First-principles data

Ac1 Au1 Zn1 (space group #194) was studied in r²SCAN, where its actinium 6d occupation number per atom equals 2.6, its centre of gravity of the occupied Ac 6d states with respect to the Fermi energy equals -2.65 eV, its actinium 5f occupation number per atom equals 0.5, its centre of gravity of the occupied Ac 5f states with respect to the Fermi energy equals -2.63 eV, its gold 5d occupation number per atom equals 9.6 and its centre of gravity of the occupied Au 5d states with respect to the Fermi energy equals -5.00 eV. As4O5Cl2 (space group P21/c) was studied in r2SCAN+rVV10, where its ΔE$_f$ equals -1.2 eV atom⁻¹. Within r2SCAN+U, Sr2Cu(AsO4)2 (space group C2/m) is found to have a modulus of the copper nuclear quadrupole coupling e²Qq/h of 46.1 MHz, a highest NQR transition frequency for Cu of 23.2 MHz, an electric field gradient V$_{zz}$ at As of 5.67 ×10²¹ V/m², an asymmetry parameter of the electric field gradient at As of 0.90, a modulus of the arsenic nuclear quadrupole coupling e²Qq/h of 42.7 MHz and a highest NQR transition frequency for As of 24.0 MHz. Within r²SCAN, Al1 Ba4 Si3 (space group #25) is found to have a mean atomic volume of 33 A^3/atom.